CdCu2SiSe2S2 (C2), P(Si) defect, growth conditions most conducive to defect formation by r²SCAN with HSE06 band edges => ΔEf(q = +1) with the Fermi energy at the VBM 1.07 eV, ΔEf(q = 0) with the Fermi energy at the VBM 2.50 eV, ΔEf(q = -1) with the Fermi energy at the VBM 4.09 eV, ΔEf(q = -2) with the Fermi energy at the VBM 6.36 eV
Mg2BO3F (Pnma), V(F) defect, growth conditions most conducive to defect formation by r²SCAN with HSE06 band edges (remark: further charges may be stable) => defect formation energy at mid-gap 1.19 eV
cadmium(II) telluride, interstitial O (O(i)) diffusion, q = -2 by r²SCAN (remark: The lowest form's or the saddle's largest moves, in the smaller cell and then in HSE06, add up to over 0.8 Å, so HSE06's value is less sure) => 3D migration energy barrier Em 1.50 eV
ZrCa2O4 (Pbam), La(Ca) defect by r²SCAN with HSE06 band edges (remark: further charges may be stable) => free-to-bound emission linewidth at 300 K (hole capture in charge state 0) 0.65 eV
ScAgP2Se6 (P-31c), H(i) defect by HSE06 => (1+/1-) defect level above the top of the valence band 1.11 eV, (1+/1-) defect level below the bottom of the conduction band 1.28 eV
barium zinc fluoride (Cmc21), V(F) defect, Wyckoff 4a (0, 0.47, 0.36), at the chemical potential limit that most favors the defect by r²SCAN with HSE06 band edges => defect formation energy at mid-gap -0.19 eV
ZnB2O4 (C2/c), (010) surface, ending in 2 O over Zn and 2 B, from the bulk band edges by r²SCAN => ionization energy 8.2 eV
kotoite-type manganese orthoborate (010), O termination above B, 2 O and 3 Mn by r²SCAN+U => position of filled surface states above the valence band edge 0.85 eV, bulk CBM minus lowest unoccupied surface-state energy 0.47 eV, mean tensile surface stress (τ11 + τ22)/2 0.7 N/m
m-zirconium oxide, Er(Zr) defect, growth conditions most conducive to defect formation by r²SCAN with HSE06 band edges (remark: further charges may be stable) => ΔEf(q = -1) with the Fermi energy at the VBM 2.60 eV
BaNi2As2O8 (0001) (R-3), a half-occupied layer of Ba termination above O by r²SCAN+U => mean tensile surface stress (τ11 + τ22)/2 -0.3 N/m
Cu6Hg3As4S12 (R3), Hg vacancy, in the growth that favours it most by r²SCAN with HSE06 band edges => ΔEf(q = 0) with the Fermi energy at the VBM 1.16 eV, ΔEf(q = -1) with the Fermi energy at the VBM 1.20 eV, ΔEf(q = -2) with the Fermi energy at the VBM 1.36 eV
Ag2TbSi2 (101) (I4/mmm), a half-occupied layer of Tb termination above Ag by r²SCAN => mean tensile surface stress (τ11 + τ22)/2 0.2 N/m
beta-hafnium molybdate (C2/c) by r²SCAN => atomic volume 13 Å³ per atom
Ba3In2O6 (I4/mmm), (001) surface, ending in O over Ba, from the bulk band edges by r²SCAN => E_vac − E_CBM 3.1 eV
Sb2S3 (C2/m), (20-1) surface, ending in SbS over SbS and S by r²SCAN+rVV10 => outward shift δz of outer Sb atoms with respect to mid-slab 0.16 Å, outward shift δz of outer S atoms with respect to mid-slab 0.12 Å
C2H2F3KO4S (101) (P21/c), F (out of KHSF) termination above C (out of COF), a half-occupied layer of F, OF (out of COF), H, C, 2 O, O, KHSF, KHS (out of KHSF) and O by r²SCAN+rVV10 => outward shift δz of outer F atoms with respect to mid-slab -0.50 Å
Ba3Sr4O7 (Immm), (011) surface, ending in half a plane of O over Sr, O, Sr, O and Ba by r²SCAN => outward shift δz of outer O atoms with respect to mid-slab -0.19 Å
zinc blende Si0.5Ge0.5, Ga(Si)–C(Si) complex, alloy in an ordered configuration by r²SCAN (remark: C_Si–Ga_Si(-1) can rearrange into a lower defect; C_Si(0) can rearrange into a lower defect) => binding energy of the complex ((C(Si)-Ga(Si))′ from C(Si)^× + Ga(Si)′, energy released on pairing) 0.04 eV
germanium, N(Ge)–Ga(Ge) complex by r²SCAN => E(d = 4.01 Å) − E(nearest pair) for q = 0 (lowest found) 0.56 eV, E(d = 4.71 Å) − E(nearest pair) for q = 0 (lowest found) 0.68 eV, E(d = 5.68 Å) − E(nearest pair) for q = 0 (lowest found) 0.68 eV
Cu2ZrTe3 (C2/m), F on Te's site, site 4i at 0.42 0 0.64, in the growth that favours it most by r²SCAN+rVV10 with HSE06 band edges => defect formation energy at mid-gap 1.95 eV
Ir2CeSi (001) (I41/amd), Ir termination above Ce by r²SCAN => workfunction 3.8 eV
NiAs-type MgTe (P63/mmc), (10-12) surface, ending in Te over 2 Mg by r²SCAN+rVV10 => γ_surf 0.6 J/m²
IrPr2NaO6 (010) (P21/c), O termination above O by r²SCAN => γ_surf 1.3 J/m²
Ti3O3N2 (Cmcm), N vacancy by HSE06 => (3+/1+) defect level above the top of the valence band 2.11 eV, (3+/1+) defect level below the bottom of the conduction band 0.63 eV